Computed values

Formula & System & Theory & Remark & Co 2p3/2 CLS relative to the substrate component [eV] & Co 2p3/2 initial-state shift vs. the substrate line [eV] & Co 2p3/2 final-state shift vs. the substrate line [eV] \\
\hline
bare Co(0001) & surface Co atom (bonded to 9 Co, and to O of the adsorbate; 0.1 Å above the adsorbate-free surface's top heavy atom; one of 2 alike) beside the adsorbed product of the step H2O → OH* + H* (H2O dissociates at a bond to H), coverage 1.19 per nm² & r2SCAN ΔSCF on r2SCAN+rVV10 geometries & the product may have lower forms; about the mean of a spin-split line & -0.08 & -0.14 & 0.06 \\